Task: estimate the r2SCAN result for PbSn2Zn3Co6 (Immm).
Answer: average distance d_avg from Pb to the 8 nearest atoms 2.630 angstrom